DFT results

## CaZnGe (P4/nmm, no. 129)
PBEsol results
density of electronic states g(E) within roughly 0.2 eV on either side of the Fermi level: 0.187 states/eV per atom
Hill-averaged shear modulus GH: 38.27 GPa
VRH Young's modulus: 94.04 GPa
stiffness matrix element C11: 118.0 GPa
stiffness matrix element C12: 20.49 GPa
stiffness matrix element C13: 36.03 GPa

## ZnAg6Al (P-6m2, no. 187), keeping the MgAg6Al lattice
LDA results
density of electronic states g(E) within roughly 0.2 eV on either side of the Fermi level: 0.324 states/eV per atom